DFT results

Within r2SCAN+D3(BJ), Ge2SiN4 in No. 74 ((001)-plane biaxial strain: -2.25%) is found to have a calculated min. direct gap of 3.011 eV.
Within AFQMC, In2AlP2Sb in Cm is found to have a crystal binding energy relative to isolated atoms of 3.480 eV/atom.
Within r2SCAN, ordered In0.4Sc0.2Al0.4N in No. 160 (constrained to the In2GaAl2N5 lattice) is found to have a calculated min. direct gap of 1.660 eV.
Pt2NiGa in P4/mmm was studied in LDA (VWN), where its magnetic moment equals 0.00 Bohr magnetons per atom.
W4Rh in No. 87 was studied in optB88-vdW, where its N(E) within ~0.2 eV of EF equals 1.070 states/eV per atom.
Within PBEsol, CoNi2Al3 in No. 164 is found to have a volume per atom of 11.6 Å³ per atom.
Within rigid-ion Morse (force field), SrZn2O3 in No. 71 is found to have a shear modulus (VRH average) of 59.77 GPa, a polycrystalline Young's modulus (Hill) of 154.6 GPa, a νH of 0.293, a polycrystalline P-wave velocity of 5.784 km s⁻¹, an isotropic aggregate VS of 3.129 km s⁻¹ and an elastic Debye temperature θD of 453.2 K.
InGa3PSb2As in Pmm2 was studied in MS1, where its volume per atom equals 26.7 Å³ per atom.
Within vdW-DF-C09, MgLuAu2Zn2 in No. 164 is found to have a volume per atom of 17.6 Å³ per atom.
Within PBEsol+D3(BJ), ordered MgSi0.5Ge0.5P0.5Sb1.5 in No. 1 is found to have a hole effective mass (harmonic mean over directions) of 0.188 m_e and a ΔH_mix relative to Mg2Si2PSb3 (C2) and Mg2Ge2PSb3 (C2) of -0.659 meV per atom.
arsenopyrite-type iridium pernitride (uniaxial strain ∥ [100]: +1.5%) was studied in PET-OMat-S (machine-learned potential), where its volume per atom equals 9.4 Å³ per atom.
Within evGW@r2SCAN, Sr2IrH5 in No. 107 (uniaxial strain ∥ [001]: +2.4%) is found to have a calculated band-gap energy of 1.93 eV.
Within r2SCAN+D3(BJ), Sn2NbS3Se3 in P3m1 (at 2 GPa) is found to have an a of 3.618 angstrom, a length of lattice vector c of 17.52 angstrom, a ρ_calc of 5.549 g/cm3, an average nearest-neighbor distance of 2.584 angstrom and an average Nb-site bond length (6 nearest neighbors) of 2.569 angstrom.
TiWVC3 in No. 156 ((10-10)-plane biaxial strain: +1%, cell clamped out of plane) was studied in TPSS, where its N(E) within ~0.2 eV of EF equals 0.495 states/eV per atom.
ordered Ga0.75Al0.25As0.5P0.5 in No. 25 was studied in PBEsol, where its lowest zone-center optical phonon frequency (negative if imaginary) equals 68.04 cm⁻¹, its average lattice thermal conductivity at room temperature equals 29.54 W m⁻¹ K⁻¹ and its κl,avg (300 K, no isotope scattering) equals 30.11 W m⁻¹ K⁻¹.
CaNiN in P42/mmc was studied in LDA (remark: without LO-TO splitting), where its highest phonon wavenumber at q = 0 (without LO–TO splitting) equals 908 cm⁻¹.